At the HSE06 with spin–orbit coupling level, holes in LiCaN in Pnma shows a highest power factor over relaxation time (300 K) of 18 ×10¹⁰ W/(m K² s), a highest power factor over relaxation time (600 K) of 37 ×10¹⁰ W/(m K² s) and a highest power factor over relaxation time (900 K) of 42 ×10¹⁰ W/(m K² s).
According to r2SCAN with spin–orbit coupling, electrons in K₃BP₂ in C2/c has a highest power factor over relaxation time (600 K) of 28 ×10¹⁰ W/(m K² s) and a highest power factor over relaxation time (900 K) of 43 ×10¹⁰ W/(m K² s).
According to HSE06 with spin–orbit coupling, holes in SrZnOSe in P63mc has a highest power factor over relaxation time (300 K) of 4.9 ×10¹⁰ W/(m K² s), a highest power factor over relaxation time (600 K) of 17 ×10¹⁰ W/(m K² s) and a highest power factor over relaxation time (900 K) of 31 ×10¹⁰ W/(m K² s).
According to HSE06 with spin–orbit coupling, holes in Ba2LuSbO6 in Fm-3m has a highest power factor over relaxation time (300 K) of 33 ×10¹⁰ W/(m K² s), a highest power factor over relaxation time (600 K) of 56 ×10¹⁰ W/(m K² s) and a highest power factor over relaxation time (900 K) of 70 ×10¹⁰ W/(m K² s).
At the HSE06 with spin–orbit coupling level, holes in Mg₄CdTe₅ in P3m1 shows a highest power factor over relaxation time (300 K) of 1.4 ×10¹⁰ W/(m K² s), a highest power factor over relaxation time (600 K) of 4.9 ×10¹⁰ W/(m K² s) and a highest power factor over relaxation time (900 K) of 11 ×10¹⁰ W/(m K² s).
At the r2SCAN with spin–orbit coupling level, electrons in Bi₂Sb₂Te₃Se₃ in R3m (remark: The undoped crystal's own electrons and holes change the coefficient by 10 μV/K or more up to 10¹⁹ per cm³ at 300 K, up to 10¹⁹ at 600 K and up to 10²⁰ at 900 K, and the second set's often at heavier doping and lower temperature too. Those values, of which some even have their sign reversed, hang on the gap, and on giving electrons and holes the same relaxation time. r2SCAN usually makes a gap too narrow. HSE06 gives these bands a gap of 0.06 eV) shows a highest power factor over relaxation time (with a coefficient of at least 100 microvolt per K, 300 K) of 2.5 ×10¹⁰ W/(m K² s), a highest power factor over relaxation time (with a coefficient of at least 100 microvolt per K, 600 K) of 3.3 ×10¹⁰ W/(m K² s) and a highest power factor over relaxation time (with a coefficient of at least 100 microvolt per K, 900 K) of 15 ×10¹⁰ W/(m K² s).
According to r2SCAN with spin–orbit coupling, electrons in Ba₃(BO₃)As in P6₃/mmc has a highest power factor over relaxation time (900 K) of 43 ×10¹⁰ W/(m K² s).
At the HSE06 with spin–orbit coupling level, holes in Ca₂BiGaO₆ in P2₁/c shows a highest power factor over relaxation time (300 K) of 24 ×10¹⁰ W/(m K² s), a highest power factor over relaxation time (600 K) of 29 ×10¹⁰ W/(m K² s) and a highest power factor over relaxation time (900 K) of 27 ×10¹⁰ W/(m K² s).
At the HSE06 with spin–orbit coupling level, holes in Nb₂P₄O₁₅ in P2₁ (remark: The holes are so heavy that they may hop rather than move in bands, which the calculation assumes) shows a highest power factor over relaxation time (600 K) of 1.9 ×10¹⁰ W/(m K² s) and a highest power factor over relaxation time (900 K) of 2.5 ×10¹⁰ W/(m K² s).
According to HSE06 with spin–orbit coupling, holes in γ-diindium triselenide has a highest power factor over relaxation time (300 K) of 5.1 ×10¹⁰ W/(m K² s), a highest power factor over relaxation time (600 K) of 11 ×10¹⁰ W/(m K² s) and a highest power factor over relaxation time (900 K) of 14 ×10¹⁰ W/(m K² s).
At the r2SCAN with spin–orbit coupling level, electrons in Ga₄Se₃S in P6₃mc shows a highest power factor over relaxation time (300 K) of 13 ×10¹⁰ W/(m K² s), a highest power factor over relaxation time (600 K) of 41 ×10¹⁰ W/(m K² s) and a highest power factor over relaxation time (900 K) of 75 ×10¹⁰ W/(m K² s).
At the HSE06 with spin–orbit coupling level, holes in La2Ti4O11 in C2/c shows a highest power factor over relaxation time (300 K) of 13 ×10¹⁰ W/(m K² s), a highest power factor over relaxation time (600 K) of 16 ×10¹⁰ W/(m K² s) and a highest power factor over relaxation time (900 K) of 17 ×10¹⁰ W/(m K² s).
At the HSE06 with spin–orbit coupling level, electrons in Au₃NbTe₄ in P4̄3m shows a highest power factor over relaxation time (300 K) of 35 ×10¹⁰ W/(m K² s), a highest power factor over relaxation time (600 K) of 44 ×10¹⁰ W/(m K² s) and a highest power factor over relaxation time (900 K) of 47 ×10¹⁰ W/(m K² s).
According to HSE06 with spin–orbit coupling, holes in half-Heusler TiRhBi has a highest power factor over relaxation time (300 K) of 11 ×10¹⁰ W/(m K² s), a highest power factor over relaxation time (600 K) of 37 ×10¹⁰ W/(m K² s) and a highest power factor over relaxation time (900 K) of 70 ×10¹⁰ W/(m K² s).
At the r2SCAN with spin–orbit coupling level, electrons in Bi₂Ge₂Te₅ in R3m (remark: The undoped crystal's own electrons and holes change the coefficient by 10 μV/K or more up to 10²⁰ per cm³ at 300 K, up to 10²⁰ at 600 K and up to 10²¹ at 900 K, and the second set's often at heavier doping and lower temperature too. Those values, of which some even have their sign reversed, hang on the overlap, and on giving electrons and holes the same relaxation time. r2SCAN can close a real gap. HSE06 gives these bands no gap) shows a highest power factor over relaxation time (with a coefficient of at least 100 microvolt per K, 300 K) of 11 ×10¹⁰ W/(m K² s).
At the HSE06 with spin–orbit coupling level, holes in Ca3SnTe4 in P4/mmm shows a highest power factor over relaxation time (with a coefficient of at least 100 microvolt per K, 600 K) of 16 ×10¹⁰ W/(m K² s).
According to HSE06 with spin–orbit coupling, electrons in cuprous sulfide (Cu₂S) in P4₃2₁2 has a highest power factor over relaxation time (300 K) of 8.1 ×10¹⁰ W/(m K² s) and a highest power factor over relaxation time (900 K) of 51 ×10¹⁰ W/(m K² s).
At the HSE06 with spin–orbit coupling level, electrons in 2H-molybdenum(IV) selenide in P6₃/mmc shows a highest power factor over relaxation time (with a coefficient of at least 100 microvolt per K, 300 K) of 22 ×10¹⁰ W/(m K² s).
According to r2SCAN with spin–orbit coupling, holes in CuAuTeSe₃ in P2₁/m (remark: The undoped crystal's own electrons and holes change the coefficient by 10 μV/K or more up to 10¹⁹ per cm³ at 300 K, up to 10²⁰ at 600 K and up to 10²⁰ at 900 K, and the second set's often at heavier doping and lower temperature too. Those values, of which some even have their sign reversed, hang on the gap, and on giving electrons and holes the same relaxation time. r2SCAN usually makes a gap too narrow. HSE06 gives these bands a gap of 0.37 eV) has a highest power factor over relaxation time (with a coefficient of at least 100 microvolt per K, 300 K) of 4.2 ×10¹⁰ W/(m K² s) and a highest power factor over relaxation time (with a coefficient of at least 100 microvolt per K, 600 K) of 14 ×10¹⁰ W/(m K² s).
According to HSE06 with spin–orbit coupling, holes in trigonal lithium potassium sulphate has a highest power factor over relaxation time (600 K) of 24 ×10¹⁰ W/(m K² s) and a highest power factor over relaxation time (900 K) of 22 ×10¹⁰ W/(m K² s).
According to r2SCAN with spin–orbit coupling, electrons in lithium triniobate (LiNb₃O₈) in P2₁/c (remark: The electrons are so heavy that they may hop rather than move in bands, which the calculation assumes) has a highest power factor over relaxation time (600 K) of 9.3 ×10¹⁰ W/(m K² s) and a highest power factor over relaxation time (900 K) of 9.7 ×10¹⁰ W/(m K² s).
According to r2SCAN with spin–orbit coupling, holes in P2S7 in P-1 has a highest power factor over relaxation time (900 K) of 18 ×10¹⁰ W/(m K² s).
According to r2SCAN with spin–orbit coupling, electrons in high-temperature barium metasilicate has a highest power factor over relaxation time (with a coefficient of at least 100 microvolt per K, 900 K) of 14 ×10¹⁰ W/(m K² s).
According to HSE06 with spin–orbit coupling, electrons in LaNb₇O₁₉ in P321 has a highest power factor over relaxation time (300 K) of 6.2 ×10¹⁰ W/(m K² s), a highest power factor over relaxation time (600 K) of 7.0 ×10¹⁰ W/(m K² s) and a highest power factor over relaxation time (900 K) of 7.6 ×10¹⁰ W/(m K² s).